Computed values

Co2Pt (C2/m), (100) surface, 15.4 Å film
functional: GGA-PBEsol
net magnetic moment μ: 1.32 Bohr magnetons per atom

Zr4Fe2As3 (Amm2)
functional: HSE
net magnetic moment μ: 0.58 Bohr magnetons per atom

barium strontium iridium oxide (Ba2SrIrO6) (C2/m)
functional: HSE
net magnetic moment μ: 0.30 Bohr magnetons per atom

CmCl3(0001) (P6_3/m), 4.1 Å thick film
functional: r²SCAN
net magnetic moment μ: 1.75 Bohr magnetons per atom

CsRb3RhO4 (Cm)
functional: M06-SX
net magnetic moment μ: 0.33 Bohr magnetons per atom

Li2IrBr6 (P-31m)
functional: HSE06+D3(BJ)
net magnetic moment μ: 0.11 Bohr magnetons per atom

intermetallic Mn2Fe3Co2, (110) film, with a thickness of about 11 Å, orientation given in the ordered crystal's own axes
functional: HSE
net magnetic moment μ: 2.61 Bohr magnetons per atom

titanium manganese phosphide (Ti6MnP2) (P-62m), (10-10)-oriented surface, 17.6 Å thick film
functional: GGA-PBEsol
net magnetic moment μ: 0.08 Bohr magnetons per atom

ordered Co2Si0.5Ge0.5 (Pmn2_1)
functional: MVS
net magnetic moment μ: 0.59 Bohr magnetons per atom

Rh3Co7 (Amm2), (110) surface, 7.8 Å film
functional: WC
net magnetic moment μ: 1.44 Bohr magnetons per atom

intermetallic Mn2Ni4Zn3(001) (C2/m), 22.1 Å thick film
functional: HSE
net magnetic moment μ: 1.05 Bohr magnetons per atom

CoNi2, (001) film, about 10 Å thick, with Pt for the outermost Ni
functional: r²SCAN
net magnetic moment μ: 1.11 Bohr magnetons per atom

cerium cobalt antimonide (CeCoSb2) (P4/nmm), (100)-oriented surface, 6.5 Å thick film
functional: PBEsol+SOC
net magnetic moment μ: 0.09 Bohr magnetons per atom

SrCoRuGe2 (I-4m2), (100) surface, 4.1 Å film
functional: PBEsol+SOC
net magnetic moment μ: 0.28 Bohr magnetons per atom

Mg2Ru2Sn, (100) film, about 10 Å thick (on the ordered crystal's own axes), with Zn for the outermost Mg
functional: HSE
remark: doubtful: the cells may be in different spin or electronic states, so their differences needn't come from the stated change
net magnetic moment μ: 0.28 Bohr magnetons per atom

scandium cobalt nickel germanide (ScCoNiGe2) (I-4m2)
functional: HSE
net magnetic moment μ: 0.30 Bohr magnetons per atom